Task: estimate the rSCAN result for CsCl-type CoSi (space group Pm-3m).
Answer: magnetic moment 0.46 μB per atom

Task: estimate the DFT-PBEsol result for strontium indium iron fluoride (SrInFeF6) (space group P3m1).
Answer: magnetic moment 0.56 μB per atom